Q: What does DFT (PBEsol) give for a Ge-on-Sn substitution (Ge_Sn) (5-fold site) in Sn₃InAg₄Ba₂ (space group C222) (1/9 substitution)?
A: The electronic density of states near the Fermi level (within about 0.4 eV) is 0.498 states/eV per atom.

Q: What does HSE06 hybrid DFT give for a Cl-on-Se substitution (Cl_Se) (next to 2 Pt and 1 Ta) in a sheet of PtTaS₂Se₂ (25% Cl doping)?
A: The electronic density of states near the Fermi level (within about 0.4 eV) is 0.249 states/eV per atom.

Q: What does r²SCAN+D3(BJ) give for a vanadium-on-Ti substitution in AlTi₃C (space group Pm3̄m) (1/24 substitution)?
A: The electronic density of states near the Fermi level (within about 0.4 eV) is 0.665 states/eV per atom.

Task: estimate the HSE06 hybrid DFT result for L12 Pd₃Fe.
Answer: electronic density of states near the Fermi level (within about 0.4 eV) 0.388 states/eV per atom, DOS spin polarization near E_F -28.99 % and largest atomic spin magnetic moment 3.821 Bohr magnetons
In the lab, it shows an ordered moment of 3 μB (Cu3Au (L1_2) type, ordered, for Fe, extrapolated to 0 K, neutron diffraction and magnetization).

Task: estimate the DFT (PBEsol) result for NiRu₂Ti (space group P4/mmm).
Answer: electronic density of states near the Fermi level (within about 0.4 eV) 0.961 states/eV per atom

Q: What does BLYP give for a Pb-on-Zr substitution (Pb_Zr) in AlB2-type zirconium diboride (1/8 substitution)?
A: The electronic density of states near the Fermi level (within about 0.4 eV) is 0.152 states/eV per atom.

Q: What does r2SCAN meta-GGA give for a substitutional Ir impurity (Ir_Fe) in hcp iron (space group P6₃/mmc) (1/36 substitution)?
A: The electronic density of states near the Fermi level (within about 0.4 eV) is 1.047 states/eV per atom, the DOS spin polarization near E_F is -62.09 % and the largest atomic spin magnetic moment is 2.658 Bohr magnetons.

Q: What does r²SCAN+D3(BJ) give for In₂Sb₄TeSe₇ (space group Pm)?
A: The electronic density of states near the Fermi level (within about 0.4 eV) is 0.366 states/eV per atom.

Task: estimate the r²SCAN+rVV10 result for a neutral missing Ni atom (v_Ni) (4-fold site) in Zn₅Ni₃La₂ (space group P4̄m2) (supercell size: 30 atoms).
Answer: electronic density of states near the Fermi level (within about 0.4 eV) 0.567 states/eV per atom

Q: What does r2SCAN meta-GGA give for neutral O at an interstitial site (Oᵢ) in Pd₂Mo (space group I4/mmm) (supercell size: 27 atoms)?
A: The electronic density of states near the Fermi level (within about 0.4 eV) is 0.740 states/eV per atom.

Task: estimate the r²SCAN+SOC result for hafnium diantimonide (HfSb₂) (space group P4/nmm).
Answer: electronic density of states near the Fermi level (within about 0.4 eV) 0.316 states/eV per atom

Task: estimate the r²SCAN-L result for Ba3Ag8Ga3 (space group P-1).
Answer: electronic density of states near the Fermi level (within about 0.4 eV) 0.501 states/eV per atom

Task: estimate the HSE06+D3(BJ) result for neutral H at an interstitial site (Hᵢ) in NbZrTe₄ (space group P3̄m1) (supercell size: 24 atoms).
Answer: electronic density of states near the Fermi level (within about 0.4 eV) 0.332 states/eV per atom

Task: estimate the MN12-L result for magnesium germanide (Mg₂Ge) (space group P31m).
Answer: electronic density of states near the Fermi level (within about 0.4 eV) 0.151 states/eV per atom

Task: estimate the r²SCAN+rVV10+SOC result for a Cd-on-In substitution (Cd_In) (site 2 of 3) in In₄Zn₃La₂Mg (space group C222) (1/12 substitution).
Answer: electronic density of states near the Fermi level (within about 0.4 eV) 0.337 states/eV per atom

Task: estimate the r²SCAN+rVV10 result for a neutral Al interstitial (Alᵢ) in SnAlTi₂ (space group P4/mmm) (supercell size: 32 atoms).
Answer: electronic density of states near the Fermi level (within about 0.4 eV) 0.663 states/eV per atom

Q: What does HSE12s give for a neutral missing Ge atom (v_Ge) (site 3 of 5) in AlZr₄Ge₇ (space group C2) (supercell size: 48 atoms)?
A: The electronic density of states near the Fermi level (within about 0.4 eV) is 0.234 states/eV per atom.

Q: What does r2SCAN meta-GGA give for In₄PtIrSc₂ (space group Amm2)?
A: The electronic density of states near the Fermi level (within about 0.4 eV) is 0.429 states/eV per atom.

Q: What does HSE12s give for CoAu2CuSn4 (space group P3m1)?
A: The electronic density of states near the Fermi level (within about 0.4 eV) is 0.344 states/eV per atom.

Task: estimate the r2SCAN meta-GGA result for a Mg-on-Zn substitution (Mg_Zn) (site 2 of 2) in AlZn₃Y₄ (space group R3̄m) (8.33% Mg doping).
Answer: electronic density of states near the Fermi level (within about 0.4 eV) 0.694 states/eV per atom

Task: estimate the r²SCAN+SOC result for Pt₄Mo₅ (space group I4/mmm).
Answer: electronic density of states near the Fermi level (within about 0.4 eV) 0.793 states/eV per atom

Q: What does r2SCAN meta-GGA give for CdAl₁₅Cu₈Co₄Ru₄ (space group I4mm)?
A: The electronic density of states near the Fermi level (within about 0.4 eV) is 0.306 states/eV per atom, the DOS spin polarization near E_F is -4.12 % and the largest atomic spin magnetic moment is 0.670 Bohr magnetons.

Task: estimate the r2SCAN meta-GGA result for Ni₇Ti (space group Fm3̄m).
Answer: electronic density of states near the Fermi level (within about 0.4 eV) 0.952 states/eV per atom, DOS spin polarization near E_F -64.33 % and largest atomic spin magnetic moment 0.975 Bohr magnetons

Task: estimate the AM05 result for a Cd-on-Mg substitution (Cd_Mg) in In₇Mg (space group Fm3̄m) (1/4 substitution) (remark: doubtful).
Answer: electronic density of states near the Fermi level (within about 0.4 eV) 0.517 states/eV per atom

Q: What does v2-sregTM give for CuPd₉Pt₂ (space group P4/mmm)?
A: The electronic density of states near the Fermi level (within about 0.4 eV) is 1.503 states/eV per atom.

Task: estimate the rev-vdW-DF2 result for a Sn-on-Bi substitution (Sn_Bi) in PdBi₂ (space group Pa3̄) (1/16 substitution).
Answer: electronic density of states near the Fermi level (within about 0.4 eV) 0.478 states/eV per atom

Task: estimate the WC result for a Pt-on-Ru substitution (Pt_Ru) (next to 5 Ni, 3 Ru and 6 Si) in NiRuSi (space group P3m1) (25% Pt doping).
Answer: electronic density of states near the Fermi level (within about 0.4 eV) 0.566 states/eV per atom

Task: estimate the optB88-vdW result for Au₃Y₂Ca (space group P4/mmm).
Answer: electronic density of states near the Fermi level (within about 0.4 eV) 0.628 states/eV per atom

Task: estimate the r2SCAN meta-GGA result for a neutral As vacancy in BaRu2AsP (space group I4mm) (25-atom cell).
Answer: electronic density of states near the Fermi level (within about 0.4 eV) 0.587 states/eV per atom

Q: What does rev-vdW-DF2 give for discandium carbide (Sc₂C) (space group P3̄m1)?
A: The electronic density of states near the Fermi level (within about 0.4 eV) is 0.843 states/eV per atom.

Q: What does DFT (PBEsol) give for a Ni-on-Fe substitution (Ni_Fe) (site 3 of 5) in AlFe₁₄Si (space group P4/mmm) (1/28 substitution)?
A: The electronic density of states near the Fermi level (within about 0.4 eV) is 1.044 states/eV per atom, the DOS spin polarization near E_F is 2.96 %, the total spin moment per cell is 54.35 Bohr magnetons and the largest atomic spin magnetic moment is 2.362 Bohr magnetons.

Task: estimate the r²SCAN+rVV10 result for ruthenium monoboride (RuB) (space group P6̄m2).
Answer: electronic density of states near the Fermi level (within about 0.4 eV) 0.277 states/eV per atom